According to r²SCAN ΔSCF, an In atom (neighbours O at 2.08, 2.16, 2.21, 2.21, 2.22 and 2.22 Å; nearest metal In at 3.28 Å; 2.65 Å from the defect) at interstitial H (charge +1; as a hydroxyl; nearest metals Ga at 2.4 Å, In at 2.6 Å, In at 2.9 Å, Zn at 3.0 Å and Ga at 3.1 Å) in amorphous In-Ga-Zn oxide (In:Ga:Zn = 2:3:1) (remark: not checked against measurements; a learned potential made the glass; includes a lasting rearrangement of the glass; without the cell's charged background, about 0.2 eV higher per unit of positive charge) has an indium 3d core-level binding energy minus its mean value in the film without defects of -0.21 eV. According to r²SCAN ΔSCF, an In atom (with a share of the trapped electrons; neighbours O at 2.20, 2.21, 2.26 and 2.32 Å; nearest metal In at 3.08 Å; 5.86 Å from the defect) at interstitial H (charge -1; as a hydroxyl; nearest metals Zn at 2.6 Å, In at 2.7 Å, In at 2.8 Å, Zn at 2.9 Å and In at 3.1 Å) in amorphous ternary oxide containing indium and zinc in a mole ratio of 2 to 1 (remark: not checked against measurements; a learned potential made the glass; it may ionize in a larger cell; metals trap two of the electrons, and in HSE06 such forms are almost never as stable as charge +1; without the cell's charged background, about 0.2 eV higher per unit of positive charge) has an indium 3d core-level binding energy minus its mean value in the film without defects of -0.24 eV. According to r²SCAN ΔSCF, an In atom (with a share of the trapped electrons; neighbours O at 2.17, 2.24, 2.25 and 2.55 Å; nearest metal In at 2.86 Å; 0.99 Å from the defect) at an O vacancy (charge 0; the missing O was bonded to 2 In and 1 Ga; nearest metals In at 1.0 Å, In at 2.2 Å, Ga at 2.9 Å, Ga at 3.4 Å and Zn at 3.7 Å) in amorphous InGaZnO4 (cooled at 270 K/ps) (remark: not checked against measurements; a learned potential made the glass; the structure isn't a minimum in HSE06) has an indium 3d core-level binding energy minus its mean value in the film without defects of -0.14 eV. According to LAK ΔSCF on r²SCAN geometries, an In atom (with a share of the trapped electrons; neighbours O at 2.08, 2.11 and 2.14 Å; nearest metal In at 2.76 Å; 1.56 Å from the defect) at an O vacancy holding one H (charge -1; as H on metal; the missing O was bonded to 2 In and 1 Zn; nearest metals In at 1.6 Å, In at 2.1 Å, In at 2.2 Å, Zn at 2.6 Å and Zn at 3.1 Å) in amorphous 3:1:1 indium-gallium-zinc oxide (remark: not checked against measurements; a learned potential made the glass; it may ionize in a larger cell; metals trap two of the electrons, and in HSE06 such forms are almost never as stable as charge +1; without the cell's charged background, about 0.2 eV higher per unit of positive charge) has an indium 3d core-level binding energy minus its mean value in the film without defects of -0.66 eV. At the LAK ΔSCF on r²SCAN geometries level, a random atom in amorphous 1:3:2 indium-gallium-zinc oxide (pristine structure) (remark: not checked against measurements; a learned potential made the glass) shows a ΔBE(In 3d) relative to the In mean in the defect-free film (max of 12 sites) of 0.15 eV, a dispersion (1 s.d.) of indium 3d core-level shifts among 12 sites of 0.23 eV, an In 3d ⟨ΔEb⟩ over the 6 sites with bonds to 5 O (zero at the mean In binding energy of the film without defects) of -0.13 eV, an In 3d ⟨ΔEb⟩ over the 5 sites with bonds to 6 O (zero at the mean In binding energy of the film without defects) of -0.28 eV, an O 1s core-level shift (CLS) averaged over 48 sites and referenced to the mean O binding energy in the defect-free film of 0.00 eV and an O 1s core-level shift (CLS) from the mean O 1s BE of the defect-free film, minimum across 48 sites of -0.88 eV. At the LAK ΔSCF on r²SCAN geometries level, an In atom (with a share of the trapped electrons; neighbours O at 2.09, 2.13, 2.22 and 2.39 Å; nearest metal Zn at 2.88 Å; 4.98 Å from the defect) at interstitial H (charge -1; as a hydroxyl; nearest metals Zn at 2.2 Å, Zn at 2.4 Å, In at 2.6 Å, In at 2.6 Å and In at 2.7 Å) in amorphous In-Zn oxide (In:Zn = 1:1) (remark: not checked against measurements; a learned potential made the glass; metals trap two of the electrons, and in HSE06 such forms are almost never as stable as charge +1; includes a lasting rearrangement of the glass; without the cell's charged background, about 0.2 eV higher per unit of positive charge) shows an indium 3d core-level binding energy minus its mean value in the film without defects of -0.30 eV. At the HSE06 ΔSCF on r²SCAN geometries level, substitutional copper on the gallium site (Cu_{Ga}) in CuAu-I ordered In₀.₅Ga₀.₅As (In and Ga in alternate (001) planes (the real alloy is mostly random), charge -2, atom: In with 4 As at 2.59 to 2.65 Å, 4.1 Å from the defect) (remark: such values missed their lab check, which had only other elements; one k-point can split like atoms by about 0.3 eV) shows a ΔBE(In 3d) vs. defect-free bulk of -0.53 eV. At the r²SCAN ΔSCF level, an In atom (with a share of the trapped electrons; neighbours O at 2.13, 2.23, 2.26, 2.26 and 2.31 Å; nearest metal In at 2.75 Å; 2.09 Å from the defect) at an O vacancy holding one H (charge -1; as H on metal; the missing O was bonded to 3 In; nearest metals In at 1.4 Å, In at 2.1 Å, In at 2.3 Å, Zn at 2.9 Å and Zn at 3.3 Å) in amorphous 4:2:3 indium-gallium-zinc oxide (remark: not checked against measurements; a learned potential made the glass; it may ionize in a larger cell; metals trap two of the electrons, and in HSE06 such forms are almost never as stable as charge +1; without the cell's charged background, about 0.2 eV higher per unit of positive charge) shows an indium 3d core-level binding energy minus its mean value in the film without defects of -0.76 eV.